Within DFT-PBEsol, LaSrMgIn (#216) is found to have a density of states within about 0.2 eV of the Fermi level of 0.699 states/eV per atom, a mean Fermi velocity of 3.026 10⁵ m/s, a shear modulus (Hill average) of 21.28 GPa, a Young's modulus (Hill average) of 53.26 GPa, an elastic constant C11 of 49.91 GPa and an elastic constant C12 of 28.66 GPa.
Within HSE03, CsAgAsCl6 (C2) is found to have a calculated band gap of 0.00 eV.
ordered Zr0.5Ti0.5TaMo3 (#38) was studied in MACE-MPA-0 (machine-learned potential), where its volume equals 16.8 Å³ per atom.
Within r²SCAN+D3(BJ)-ATM, HfSnO4 (#30) (remark: doubtful: it includes the strain energy of another functional's geometry) is found to have an energy of formation of -2.84 eV per atom.